Simulation summary

Formula	Space group	Functional	Remark	Hole mass (harmonic mean over directions) [m_e]
LuIn₃O₄F₄	P1, no. 1	WC	doubtful	1.549
Na2Ni3Se4	Fmmm	DFT-HSE06	-	0.725
Li₂CdI₄	Cmmm, no. 65	DFT-PBEsol	doubtful	0.914
SrCdAsI	R-3m	TASK	-	0.395
As₄S₇	P-1, no. 2	HLE17	doubtful	0.775
ZnSnPAs	I2₁2₁2₁, no. 24	rMS-RPBEl	-	0.107
Ga₂AsPS₆Se₂	P1, no. 1	DFT (LDA)	-	0.817
Al₃InSi₂O₁₀	Pnn2, no. 34	r²SCAN+rVV10	doubtful	3.314